With PBEsol on HSE06 geometries, we obtain for a Cr_{Hf} center in ordered Hf0.5Zr0.5O2 (Pc, No. 7) (polar orthorhombic phase, Hf and Zr in alternate (001) planes, charge +1, spin 1/2, about C1 symmetry, nucleus: Cr with 6 O at 1.61 to 2.13 Å, part of the defect and with the most spin) (remark: not checked against measurements; may be spin-contaminated) an eQV_zz/h at the ⁵³Cr nucleus of -14.5 MHz.
Calculations on a Cr_{Al} center in aluminum nitride (charge -1, spin 2, about C3v symmetry, nucleus: Cr with 4 N at 2.03 to 2.07 Å, part of the defect and with the most spin) with HSE06 (remark: not checked against measurements) yield an eQV_zz/h at the ⁵³Cr nucleus of -49.6 MHz and a quadrupole asymmetry parameter of 0.00.
With DD-PBE0 on HSE06 geometries, we obtain for a Cr_{Ti} center in tetragonal strontium titanate (I4/mcm, No. 140) (charge -1, spin 3/2, about C1 symmetry, nucleus: Cr with 6 O at 1.97 to 1.99 Å, part of the defect and with the most spin) (remark: not checked against measurements; some of the distortion may be the host's own; its structure isn't quite that of the measured centre) an eQV_zz/h at the ⁵³Cr nucleus of 0.63 MHz.
Calculations on a Cr_{B} center in cubic boron nitride (charge +1, spin 1, about Td symmetry, nucleus: Cr with 4 N at 1.77 Å, part of the defect and with the most spin) with HSE06 (remark: not checked against measurements) yield an eQV_zz/h at the ⁵³Cr nucleus of 0.00 MHz.